{"compound": "Bi₃AsTe₃", "space_group": "P2₁/m", "method": "r2SCAN with spin-orbit coupling", "electronic band gap (r2SCAN meta-GGA, SOC included) [eV]": 0.00}
{"compound": "Ag2ZnGeTe4", "space_group": "I-4", "method": "r2SCAN with spin-orbit coupling", "electronic band gap (r2SCAN meta-GGA, SOC included) [eV]": 0.26}